Calculated properties

MgNiGe2O6 (space group R3)
functional: HSE06
calculated band gap: 4.86 eV

ζ-niobium pentoxide
functional: r²SCAN
formation energy: -2.89 eV per atom
measured: Nb2O5 (phase not stated): formation enthalpy -1940 kJ/mol (298 K)

Cu3AsSe3S (space group Cm)
functional: r²SCAN
net magnetic moment: 0.00 μB per atom

Li6Au3Tl (space group P21/m), wavelength: 1240, thickness: 10
functional: r²SCAN, from the optical spectrum
plasma energy of the free electrons: 3.71 eV

MgMnTe2 (space group P-4m2), temperature: 300, mass of: Mg, mass: 112.4
functional: Boltzmann equation in r²SCAN, with Mg's mass set to 112.4
remark: without scattering by spins
mean lattice thermal conductivity at 300 K by the Boltzmann equation in r2SCAN, with one element's mass changed: 7.83 W/(m K)
lattice thermal conductivity in its best direction at 300 K by the Boltzmann equation in r2SCAN, with one element's mass changed: 8.05 W/(m K)
lattice thermal conductivity in its worst direction at 300 K by the Boltzmann equation in r2SCAN, with one element's mass changed: 7.71 W/(m K)
ratio of the best direction's lattice thermal conductivity to the worst's at 300 K by the Boltzmann equation in r2SCAN, with one element's mass changed: 1.04
mean lattice thermal conductivity with one isotope of each element at 300 K by the Boltzmann equation in r2SCAN, with one element's mass changed: 8.03 W/(m K)
lattice thermal conductivity along a at 300 K by the Boltzmann equation in r2SCAN, with one element's mass changed: 7.71 W/(m K)

NaInCl3 (space group R3)
functional: r²SCAN+rVV10
formation energy: -1.62 eV per atom

K3BAs2 (space group C2/c)
functional: the Bethe-Salpeter equation for an X-ray absorption spectrum (on r²SCAN's bands)
cross-section at the first peak of the B K edge by the Bethe-Salpeter equation: 10.6 Mb

MgCu2SiSe4 (space group Pmn2_1)
functional: HSE06+D3
calculated band gap: 2.31 eV